Computed values

Formula; Symmetry; System; Method; Oxygen-17 quadrupole coupling constant (QCC) [MHz]; Spin-up minus spin-down electron count in the atom's Voronoi cell [electrons]
monoclinic HfO2; P2_1/c, no. 14; Ta-on-Hf substitution neighboring a Zr-on-Hf substitution, charge -1, spin 1, about C1 symmetry, nucleus: O with 1 Zr at 2.15 Å, 2 Hf at 2.15 to 2.23 Å and 1 Ta at 2.20 Å, 2.2 Å from the atom with the most spin; r2SCAN on HSE06 geometries; -0.92; 0.082